DFT results

crystal	space group	system	theory	remark	isotropic component of the boron-11 hyperfine interaction [MHz]	dipolar hyperfine coupling T of ¹¹B (A∥ = a_iso + 2T) [MHz]
h-BN	P63/mmc	C on N's site next to a vacancy of N, at the measured lattice, charge +1, spin 1/2, about Cs symmetry, nucleus: B with 2 N at 1.43 to 1.44 Å and 1 C at 1.51 Å, 1.51 Å from the atom with the most spin	HSE06	in a test radical the isotropic part was over 25% off the all-electron value	-20.2	-1.76